Calculated properties

Within DFT (r2SCAN), Ag is found to have a N(E) within ~0.2 eV of E_F of 0.257 states/eV per atom, a mean Fermi speed of 14.73 10⁵ m/s, a polycrystalline shear modulus in the Voigt-Reuss-Hill approximation of 29.58 GPa, a Young's modulus (Voigt–Reuss–Hill average) of 81.01 GPa, a single-crystal elastic constant C11 of 124.2 GPa and a single-crystal elastic constant C12 of 92.94 GPa. Measurements on it find a shear modulus of 30.3 GPa (293 K, isotropic aggregate), a Young's modulus of 80 GPa (fcc), a C11 of 119 GPa (single crystal) and a C12 of 93.67 GPa (single crystal, 293 K, adiabatic). Within DFT-PBE, LaPt5 (#191) is found to have a N(E) within ~0.2 eV of E_F of 0.714 states/eV per atom. MoReS2Se2 (#156) was studied in PBE+D3(BJ), where its N(E) within ~0.2 eV of E_F equals 0.477 states/eV per atom. Within LDA (VWN), IrPdGe (#129) is found to have a N(E) within ~0.2 eV of E_F of 0.671 states/eV per atom. Within DFT-PBEsol, InGe2GaSe5 (#156) (remark: doubtful) is found to have a N(E) within ~0.2 eV of E_F of 0.097 states/eV per atom. Cd3S2Se (#164) was studied in WC (remark: doubtful), where its N(E) within ~0.2 eV of E_F equals 0.115 states/eV per atom. Within DFT-PBE, B2 PdMn (Pm-3m) (remark: not the ground state) is found to have a N(E) within ~0.2 eV of E_F of 0.562 states/eV per atom, a spin polarization near the Fermi level of -51.37 % and a maximum site-projected spin moment of 3.846 μB. Measurements on PdMn (P4/mmm) find an ordered moment of 4.4 μB (for Mn, neutron diffraction). Cu2MnSn (#63) (-2.25% isotropic strain within the (100) plane) was studied in DFT (LDA), where its N(E) within ~0.2 eV of E_F equals 0.479 states/eV per atom, its spin polarization near the Fermi level equals -28.15 % and its maximum site-projected spin moment equals 3.786 μB. When unstrained Cu2MnSn (Heusler, Fm-3m) is measured, the ordered moment is 4.1 μB (for Mn). ordered CrP0.5As0.5 (#31) (under uniaxial strain of +2% in the [010] direction) was studied in DFT (LDA), where its N(E) within ~0.2 eV of E_F equals 0.963 states/eV per atom, its spin polarization near the Fermi level equals 37.64 % and its maximum site-projected spin moment equals 1.000 μB. W2CSi (#166) (under 3 GPa pressure) was studied in DFT-PBEsol, where its N(E) within ~0.2 eV of E_F equals 0.610 states/eV per atom and its mean Fermi speed equals 5.196 10⁵ m/s. Within WC, Co5Cu (#189) (under uniaxial strain of +3.6% in the [1-100] direction) is found to have a N(E) within ~0.2 eV of E_F of 0.774 states/eV per atom, a spin polarization near the Fermi level of -59.47 % and a maximum site-projected spin moment of 1.655 μB. CaMgHf2P4 (#123) was studied in DFT (r2SCAN), where its N(E) within ~0.2 eV of E_F equals 0.193 states/eV per atom, its polycrystalline shear modulus in the Voigt-Reuss-Hill approximation equals 67.24 GPa, its Young's modulus (Voigt–Reuss–Hill average) equals 165.8 GPa, its single-crystal elastic constant C11 equals 226.6 GPa, its single-crystal elastic constant C12 equals 35.18 GPa and its single-crystal elastic constant C13 equals 38.83 GPa. Within DFT-PBE, AlAg (C2/m) is found to have a N(E) within ~0.2 eV of E_F of 0.373 states/eV per atom and a mean Fermi speed of 9.295 10⁵ m/s. WCrTe4 (P-6m2) (+2.4% biaxial strain in the (0001) plane, other dimensions held) was studied in rev-vdW-DF2, where its N(E) within ~0.2 eV of E_F equals 0.390 states/eV per atom, its spin polarization near the Fermi level equals 79.30 %, its maximum site-projected spin moment equals 2.395 μB, its strain energy per atom equals 11.15 meV per atom and its average in-plane normal stress (+ tensile, − compressive) equals 2.796 GPa. WCoPtNi (#47) ((001) biaxial strain, ε_∥ = +1.6%, ε_⊥ = 0) was studied in DFT-PBEsol, where its N(E) within ~0.2 eV of E_F equals 1.376 states/eV per atom, its mean Fermi speed equals 2.149 10⁵ m/s, its strain energy per atom equals 12.54 meV per atom and its average in-plane normal stress (+ tensile, − compressive) equals 9.591 GPa. Ti2Ta2NbCo5 (P4/mmm) was studied in DFT-PBE, where its N(E) within ~0.2 eV of E_F equals 1.101 states/eV per atom. Within DFT-PBEsol, Li2NbOsO6 (#146) (-1.6% isotropic strain within the (0001) plane) is found to have a N(E) within ~0.2 eV of E_F of 0.543 states/eV per atom, a spin polarization near the Fermi level of 26.49 % and a maximum site-projected spin moment of 0.629 μB. ZrNbSi2 (#47) (under 2.5 GPa pressure) was studied in WC, where its N(E) within ~0.2 eV of E_F equals 0.564 states/eV per atom. Within DFT-PBE, B2 FeCo (Pm-3m) is found to have a N(E) within ~0.2 eV of E_F of 0.719 states/eV per atom, a spin polarization near the Fermi level of -61.63 % and a maximum site-projected spin moment of 2.769 μB. Measurements on FeCo (Pm-3m) find an ordered moment of 3 μB (B2, for Fe, ordered alloy, approximate value, polarised neutron diffraction). Within DFT (LDA), WSbBr (P-6m2) is found to have a N(E) within ~0.2 eV of E_F of 0.805 states/eV per atom. PtNiSi (#216) (under 15 GPa pressure) was studied in DFT-PBE, where its N(E) within ~0.2 eV of E_F equals 0.575 states/eV per atom and its mean Fermi speed equals 6.969 10⁵ m/s. An atomically thin sheet of WReSSe3 (biaxially strained in plane by +3%) was studied in WC, where its N(E) within ~0.2 eV of E_F equals 0.556 states/eV per atom, its strain energy per atom equals 19.15 meV per atom and its mean normal membrane stress (tension positive) equals 2.981 N/m. Within DFT (r2SCAN), ordered TiTaSi1.5Ge0.5 (#25) (+3.6% isotropic strain within the (001) plane) is found to have a N(E) within ~0.2 eV of E_F of 0.477 states/eV per atom. WC-type MoP (under uniaxial strain of +0.8% in the [11-20] direction) was studied in LDA+SOC, where its N(E) within ~0.2 eV of E_F equals 0.419 states/eV per atom and its mean Fermi speed equals 5.851 10⁵ m/s. Within BLYP, Nb4VC5 (#166) (-1% isotropic strain within the (11-20) plane) is found to have a N(E) within ~0.2 eV of E_F of 0.428 states/eV per atom. Within DFT-PBE, Co2HfSi2 (#139) is found to have a N(E) within ~0.2 eV of E_F of 0.525 states/eV per atom. Within DFT-PBE, PbCuTe2 (#123) is found to have a N(E) within ~0.2 eV of E_F of 0.685 states/eV per atom. TaMoS4 (#187) was studied in DFT (LDA), where its N(E) within ~0.2 eV of E_F equals 0.394 states/eV per atom. Within DFT-PBEsol, HfCrN2 (#123) is found to have a N(E) within ~0.2 eV of E_F of 0.350 states/eV per atom, a mean Fermi speed of 5.750 10⁵ m/s, a spin polarization near the Fermi level of 22.25 % and a maximum site-projected spin moment of 2.666 μB. Within DFT (r2SCAN), YAgSn (#189) is found to have a N(E) within ~0.2 eV of E_F of 0.137 states/eV per atom. Within DFT-PBEsol, HfTi2Si2 (#139) (+1.2% isotropic strain within the (110) plane) is found to have a N(E) within ~0.2 eV of E_F of 0.691 states/eV per atom. CoAl (#166) was studied in r2SCAN+rVV10, where its N(E) within ~0.2 eV of E_F equals 0.615 states/eV per atom, its mean Fermi speed equals 3.518 10⁵ m/s, its spin polarization near the Fermi level equals -48.94 % and its maximum site-projected spin moment equals 1.787 μB.